Computed values

Task: estimate the HSE06 result for a neutral S vacancy (site 1 of 8) in SnNb2MoS8 (P3m1) (36-atom cell).
Answer: density of states within about 0.4 eV of the Fermi level 0.146 states/eV per atom, spin polarisation near the Fermi level -42.18 %, net spin moment of the cell 2.89 μB and largest spin moment on one atom 0.586 μB

Q: What does optB88-vdW give for the (001) surface of Ti2NbPd8 (C2/m) (18.0 Å thick film)?
A: The density of states within about 0.2 eV of the Fermi level is 0.603 states/eV per atom.

Q: What does vdW-DF3-opt1 give for TaNb4V2N7 (P-6m2)?
A: The calculated gap between filled and empty levels is 0.000 eV.

Task: estimate the SevenNet-l3i5 (machine-learned potential) result for a neutral Al-on-Ga antisite in GaAlS3 (R32) (40-atom cell, from the pure elements).
Answer: formation energy -1.39 eV